We ran optB88-vdW on rev-vdW-DF2 geometries on an ordered monolayer of the alcohol C18H38O (R-OH → RO* + H*, R = octadecyl, H* on a surface anion) on bare tetragonal SrTiO3(001), TiO2-ended (remark: this kind of calculation missed its lab check; at one density or more, protons moved, so the layer isn't quite the equation's product) and found that its grafting density that minimizes the energy per molecule (candidates 3.3 and 4.95) is 3.30 molecules/nm².
When an ordered monolayer of the thiol C18H38S (R-SH → RS* + ½ H2, R = octadecyl) on clean Ni(111) single-crystal surface is calculated with optB88-vdW on rev-vdW-DF2 geometries (remark: this kind of calculation missed its lab check), the surface coverage that minimizes the energy per molecule (out of 3.85, 4.81 and 5.5) is 5.50 molecules/nm².
We ran rev-vdW-DF2 on an ordered monolayer of the thiol C11H25NS (R-SH → RS* + H*, R = 11-aminoundecyl, H* on a surface anion) on bare (001)-oriented monoclinic HfO<sub>2</sub> surface (remark: this kind of calculation missed its lab check) and found that its grafting density that minimizes the energy per molecule (candidates 2.53 and 3.79) is 3.79 molecules/nm².
When an ordered monolayer of the thiol C4H10S (R-SH → RS* + ½ H2, R = butyl) on clean RuAl(110) is calculated with BEEF-vdW on rev-vdW-DF2 geometries (remark: this kind of calculation missed its lab check; r2SCAN+rVV10's magnetism here may be an artefact), the surface coverage that minimizes the energy per molecule (out of 3.19, 3.99 and 5.32) is 3.99 molecules/nm².